r2SCAN on HSE06 geometries run on cubic diamond (C), substitutional Zn impurity, charge -1, spin 1/2, about C3v symmetry, nucleus: C with 4 C at 1.53 to 1.55 Å, 5.28 Å from the atom with the most spin, mean of 3 alike (remark: in a test radical the isotropic part was over 25% off the all-electron value) finished: isotropic ¹³C hyperfine coupling a = 7.91 MHz, axial ¹³C hyperfine coupling b (A∥ = a + 2b) = 1.35 MHz
PBEsol on HSE06 geometries run on 4H-SiC (space group P63mc), Si on C's site next to Ti on Si's site, 4H polytype, charge +1, spin 1/2, on the quasi-cubic site of C and the quasi-cubic site of Si, about C3v symmetry, nucleus: C with 4 Si at 1.97 to 2.00 Å and 1 Ti at 2.16 Å, 4.66 Å from the atom with the most spin finished: isotropic ¹³C hyperfine coupling a = 2.18 MHz, axial ¹³C hyperfine coupling b (A∥ = a + 2b) = 3.32 MHz, net spin on the atom (in its Voronoi cell) = 0.028 electrons